HSE predicts that tetragonal AgAl8Au6CuLa4 (I-42m, #121) has a V/N of 20.6 Å³/atom.